First-principles data

* ZnGaAlSe₃Te (space group P1), V_Se[0] (site 1 of 3), 35-atom supercell, referenced to the pure elements: DFT-HSE06 (remark: doubtful: it includes the strain energy of another functional's geometry) formation energy E_f 3.02 eV
* Al2MoO6 (space group P42/mnm), (100) surface, 6.7 Å film: DFT-r2SCAN theoretical energy gap 0.80 eV
* Sc₂BiSbTe₆ (space group Cm), sheet, layer count 1: DFT (LDA) (remark: doubtful: it includes the strain energy of another functional's geometry) ΔH_f -0.63 eV/atom
* TiTa4Nb5 (space group P4/mmm), (101) surface, 9.6 Å film: DFT-r2SCAN ⟨d_NN⟩ 2.742 Å, slab thickness d between the centres of the outermost atoms 8.619 Å, shortest interatomic contact 2.652 Å
* Mg₂CdZnTe₄ (space group R3m), Mg_Cd[0], 32-atom host supercell: DFT-HSE06 mean outward displacement of first-shell atoms from the defect site -0.036 Å, largest atomic shift in the host crystal 0.038 Å
* FeCo₂Pt (110) (space group P4mm), film thickness 3.7 Å: PBEsol+SOC net spin moment 1.75 μB per atom
* ScMnSi (100) (space group P4/nmm), film thickness 9.4 Å: mBEEF (remark: doubtful) work function φ 3.90 eV
* La₃Pt₂Si₄ (space group C2/m): DFT-HSE06 theoretical energy gap 0.00 eV
* C15 TiCr₂, Ag_Ti, 12.5% Ag doping: DFT-r2SCAN density of states within about 0.4 eV of the Fermi energy 0.823 states/eV per atom
* Mn₂CrGeS₆ (space group R3), Geᵢ[0], 30-atom supercell, referenced to the pure elements: DFT-PBEsol formation energy E_f 1.75 eV
* barium aluminum niobate (space group Fm3̄m), Mo_Nb, 1 out of 4: PBEsol+SOC total spin magnetic moment of the cell 0.994 μ_B, largest local spin magnetic moment μ_spin 0.712 μ_B, maximum absolute local orbital moment 0.337 μ_B
* Ni5Ge3 (space group P63/mcm), Sb substituting for Ge, 1 in 12: PET-MAD-S 1.6 (machine-learned potential) substitutional energy 1.01 eV
* YMnC₂ (space group P6₃/mmc), Ge_C, 1 out of 16: DFT-r2SCAN density of states within about 0.4 eV of the Fermi energy 0.352 states/eV per atom, degree of spin polarisation around E_F 14.50 %, total spin magnetic moment of the cell 19.74 μ_B, largest local spin magnetic moment μ_spin 2.955 μ_B
* Ga₂SeS (space group P2/m), sheet, layer count 1: rVV10 ionization potential (IP) 6.07 eV
* FePt3 (space group P4/mmm): r²SCAN+rVV10 density of states within about 0.4 eV of the Fermi energy 0.697 states/eV per atom, largest local spin magnetic moment μ_spin 3.614 μ_B [experiment: FePt3 (Pm-3m): ordered moment = 3.3 μB (for Fe)]
* Ta₂MoS₅Se (space group Cm): HSE06+D3(BJ) density of states within about 0.2 eV of the Fermi energy 0.467 states/eV per atom